Simulation summary

Q: What does DFT-r2SCAN give for La_Pt in platinum dialuminide (Fm-3m)?
A: The QTAIM atomic charge q(La) is 1.47 e, the La magnetic moment is 0 μ_B, the relaxation volume ΔV_rel is 9.0 Å3, the closest La-Pt contact is 2.84 angstrom and the closest La-Al contact is 3.21 angstrom.

Task: estimate the DFT-r2SCAN result for a single interstitial La atom in a-TiB2 (seeded in the largest open-volume sites and relaxed, site-averaged) (remark: a learned potential made the glass).
Answer: Bader partial charge of lanthanum at rest, not at the saddle point 1.21 e, V_Bader(La) at the energy minimum 17.9 Å3, magnetic moment on La at its relaxed site 0 μ_B and nearest-neighbor distance of La in the relaxed structure 2.49 angstrom

Q: What does DFT-r2SCAN give for a single interstitial La atom in a-ZrSiO4 (q = +3, mean over supercells) (remark: a learned potential made the glass)?
A: The Bader charge on the lanthanum (La) atom before migration is 2.30 e, the total magnetic moment in the initial state of migration is 0.0 μ_B, the shortest interatomic distance to La in the initial state of migration is 2.31 angstrom and the deformation energy of the glass, initial site of the hop is 3.45 eV.

Task: estimate the DFT-r2SCAN result for migration of the La interstitial in Ta4N5 (I4/m).
Answer: Bader charge of La in the lowest-energy configuration 1.64 e, μ(La) in the lowest-energy state 0 μ_B, defect-induced volume change upon relaxation, lowest-energy state 23.4 Å3 and closest La-N contact in the lowest-energy structure 2.33 angstrom

Q: What does DFT-r2SCAN give for the (Y_La + Al_La) complex in hexagonal lanthanum oxide (P-3m1) (q = 0)?
A: The net Bader charge of one lanthanum atom located 5.0 Å from the centre of the defect is 2.09 e, the net Bader charge of one oxygen atom located 5.3 Å from the centre of the defect is -1.41 e and the net Bader charge of one lanthanum atom located 5.3 Å from the centre of the defect is 2.11 e.

Task: estimate the DFT-r2SCAN result for vacancy-assisted La migration in niobium trialuminide (I4/mmm) (occupying the Al lattice site, associated with a missing Al atom).
Answer: Bader charge of La in the lowest-energy configuration 0.75 e, μ(La) in the lowest-energy state 0 μ_B, defect-induced volume change upon relaxation, lowest-energy state 11.8 Å3, closest La-Nb contact in the lowest-energy structure 2.70 angstrom and closest La-Al contact in the lowest-energy structure 2.92 angstrom